1. HfO4Zr (Cmmm), Li incorporated on the Zr sublattice (LiZr): hybrid DFT (HSE06) nearest-neighbour distance dNN of Li (neighbour: O), charge -3 2.12 Å, off-center displacement of Li (charge state -3) 0.06 Å